Compound  Space group  Theory  Remark  Result
Sr2PoS  No. 123  DFT (r2SCAN)  -  mass density 5.037 g/cm3; mean nearest-neighbour distance 3.249 angstrom; average distance from Po to its 6 nearest neighbors 3.249 angstrom; average distance from S to its 6 nearest neighbors 3.249 angstrom
Mn8V3FeAl4  No. 221  DFT (PBEsol)  doubtful  mass density 6.680 g/cm3; mean nearest-neighbour distance 2.467 angstrom; lattice parameter along the a axis 5.728 angstrom; average distance from Fe to its 8 nearest neighbors 2.453 angstrom; average distance from V to its 8 nearest neighbors 2.490 angstrom
ordered Mo0.5W0.5O3  No. 1  DFT (PBEsol)  -  mass density 5.627 g/cm3; mean nearest-neighbour distance 1.789 angstrom; lattice parameter along the a axis 5.376 angstrom; b-axis length 5.380 angstrom; c 5.398 angstrom; average distance from Mo to its 3 nearest neighbors 1.782 angstrom
InAl2GaBP5  No. 8  DFT (PBEsol)  -  mass density 3.433 g/cm3; mean nearest-neighbour distance 2.266 angstrom; lattice parameter along the a axis 31.50 angstrom; b-axis length 3.797 angstrom; c 6.554 angstrom; angle β between the conventional lattice vectors a and c 94.07 deg